First-principles data

Calculations on ordered Mg0.25Cd0.75Se0.5Te0.5 [P3m1] with r²SCAN yield a formation energy per atom of -0.77 eV per atom.
Calculations on Pd3Au2In2 [C2/m] (on the lattice of Pd3Cu2In2) with r²SCAN yield an electronic DOS in a window of about ±0.2 eV centered on the Fermi energy of 0.300 states/eV per atom.
With LDA, we obtain for Ta2Al [I4/mmm] (remark: doubtful: it includes the strain energy of another functional's geometry) a formation energy per atom of -0.09 eV per atom. As measured, Ta2Al (P42/mnm) has a formation enthalpy of -34.2 kJ/mol (298 K, Knudsen effusion mass spectrometry).
Calculations on PdAg2Sn4 [C2/m] with HSE06 (remark: without LO-TO splitting) yield a highest phonon wavenumber at q = 0 (without LO–TO splitting) of 185 cm⁻¹.
Calculations on Bi2ScS4I [C2/m] with r²SCAN yield a V/N of 26.9 A^3/atom.
With r2SCAN+rVV10, we obtain for ordered SnS0.5Te0.5 [R-3m] a formation energy per atom of -0.36 eV per atom.
With r²SCAN, we obtain for AgAuIn4 [Amm2] (remark: doubtful: the cells may differ in a second way, such as a distortion that only some of them made, so their differences needn't come from the stated change) a relative energy vs. P-6m2 ordering of -7.161 meV/atom.
Calculations on Sr2AsI [R-3m] with RPA@r2SCAN yield a formation energy per atom of -1.73 eV per atom.